{"formula": "MgZn3Se4", "sg": "P-43m", "xc": "PBEsol", "electron effective mass m* [m_0]": 0.11}